| crystal | system | method | remark | result |
|---|---|---|---|---|
| gaseous Ru(iPrCp) | name: (isopropylcyclopentadienyl)ruthenium | r2SCAN-D4//ωB97X-D3(BJ) | - | ionisation energy (vertical) 5.54 eV |
| gaseous Ru(CO)4(OH2) | name: aquatetracarbonylruthenium | ωB97M-V//ωB97X-D3(BJ) | not checked against measurements | ionisation energy (vertical) 7.81 eV; adiabatic IP 6.73 eV; EA (vertical) 0.58 eV; adiabatic electron affinity EA_ad (anion fragments into a weakly bound complex) 1.69 eV; vertical detachment energy of the anion (weakly bound fragments) 3.03 eV |
| gaseous In(CF3)3 | name: tris(trifluoromethyl)indium | PBE0-D3(BJ)//ωB97X-D3(BJ) | not checked against measurements | ionisation energy (vertical) 10.81 eV; adiabatic IP 9.45 eV; EA (vertical) 1.42 eV; electron affinity E(optimized neutral) − E(optimized anion) 2.34 eV; vertical detachment energy of the anion 3.40 eV |
| gaseous BBr3(SMe2) | name: tribromo(dimethyl sulfide)boron | r2SCAN-D4//ωB97X-D3(BJ) | not checked against measurements | ionisation energy (vertical) 8.94 eV; adiabatic electron affinity EA_ad (anion fragments into a weakly bound complex) 1.09 eV; vertical detachment energy of the anion (weakly bound fragments) 4.16 eV |